DFT results

Within rSCAN, Mg2C3 (space group Pnnm) (+2% biaxial strain in the (001) plane) (remark: doubtful) is found to have a harmonic mean of the directional hole effective masses of 1.216 m0. Within PBEsol, CaZrN₂O₈ (space group P3̄) (remark: doubtful) is found to have a harmonic mean of the directional hole effective masses of 1.798 m0. C₁₂H₁₂F₄CuN₂ (space group P1̄) was studied in rVV10 (remark: doubtful), where its harmonic mean of the directional hole effective masses equals 5.466 m0. Within PBEsol, ordered Ga₀.₆Al₀.₄As (space group I4̄m2) (+1.5% uniaxial strain along [100]) is found to have a harmonic mean of the directional hole effective masses of 0.133 m0, an energy relative to the unstrained structure of 1.634 meV/atom and an axial stress under uniaxial loading (tensile positive) of 1.583 GPa. Within r²SCAN, C₃₈H₂₂ (space group P2₁/c) (at 2 GPa) is found to have a harmonic mean of the directional hole effective masses of 2.359 m0. Within AM05, B₅AlN₄P₂ (space group R3) (-1% biaxial strain in the (0001) plane) is found to have a harmonic mean of the directional hole effective masses of 0.808 m0. Ba₂InGaO₅ (space group Cm) (+0.5% biaxial strain in the (001) plane) was studied in r²SCAN, where its harmonic mean of the directional hole effective masses equals 3.456 m0, its energy relative to the unstrained structure equals 0.319 meV/atom and its average in-plane normal stress (+ tensile, − compressive) equals 0.754 GPa. Within PBEsol, Pb₅Ge₃O₈ (space group I4mm) is found to have a harmonic mean of the directional hole effective masses of 1.375 m0 and a median photon energy of the optical transitions of 4.524 eV. InGaO₃ (space group Cmc2₁) (-1% biaxial strain in the (010) plane) was studied in r²SCAN+D3(BJ), where its harmonic mean of the directional hole effective masses equals 1.456 m0, its energy relative to the unstrained structure equals 2.158 meV/atom and its average in-plane normal stress (+ tensile, − compressive) equals -2.712 GPa. C₄H₈N₁₀S₈ (space group P1̄) was studied in rev-vdW-DF2 (remark: doubtful), where its harmonic mean of the directional hole effective masses equals 2.582 m0. Within r²SCAN+D3(BJ), InAlS₂Se (space group Cmc2₁) (+3% biaxial strain in the (010) plane) is found to have a harmonic mean of the directional hole effective masses of 0.823 m0, an energy relative to the unstrained structure of 16.32 meV/atom and an average in-plane normal stress (+ tensile, − compressive) of 3.647 GPa. A free-standing 2D crystal of GeSb₂Te₄ (-2% uniaxial strain along a shortest lattice vector) was studied in LDA, where its harmonic mean of the directional hole effective masses equals 0.230 m0. Within r²SCAN, ordered Mg₀.₄Zn₀.₆S (space group Imm2) (+1% uniaxial strain along [010]) is found to have a harmonic mean of the directional hole effective masses of 0.546 m0, an energy relative to the unstrained structure of 0.493 meV/atom and an axial stress under uniaxial loading (tensile positive) of 0.766 GPa. Within LDA, C4H6N2S3 (space group P21/c) is found to have a harmonic mean of the directional hole effective masses of 4.333 m0. Ca₃Ti₂O₇ (space group Imm2) was studied in LDA, where its harmonic mean of the directional hole effective masses equals 1.394 m0. Within HSE06, SrPtF6 (space group Fm-3m) (+1.5% biaxial strain in the (001) plane) (remark: doubtful) is found to have a harmonic mean of the directional hole effective masses of 6.335 m0. Within optB88-vdW, COS (space group R3m) is found to have a harmonic mean of the directional hole effective masses of 3.498 m0. BaCaScNbO₆ (space group R3) (on the lattice of BaSrScNbO6) was studied in revTPSS (remark: doubtful), where its harmonic mean of the directional hole effective masses equals 3.192 m0. Within r²SCAN, SrPbO₃ (space group R3̄c) (remark: doubtful) is found to have a harmonic mean of the directional hole effective masses of 0.966 m0. Within PBEsol, monoclinic Ag₂CO₃ (remark: doubtful: it relaxed to a cell whose proportions differ from the given one's by over 8%) is found to have a harmonic mean of the directional hole effective masses of 1.064 m0. Within PBEsol, SnSiO4 (space group F-43m) (remark: doubtful) is found to have a harmonic mean of the directional hole effective masses of 2.671 m0. C14H14N4O6 (space group P-1) (at 4.5 GPa) was studied in GLLB-SC, where its harmonic mean of the directional hole effective masses equals 1.909 m0. Within TASK, C₆H₄BBrO₂ (space group C2/c) (-1.5% biaxial strain in the (001) plane) (remark: doubtful) is found to have a harmonic mean of the directional hole effective masses of 3.377 m0. Within PBEsol, HfSnSi2O8 (space group I-4m2) is found to have a harmonic mean of the directional hole effective masses of 2.230 m0, an isotropic shear modulus μ (Hill approximation) of 99.88 GPa, a polycrystalline Young's modulus (Hill) of 259.8 GPa, an elastic stiffness coefficient c11 of 398.9 GPa and an elastic stiffness coefficient c12 of 63.43 GPa.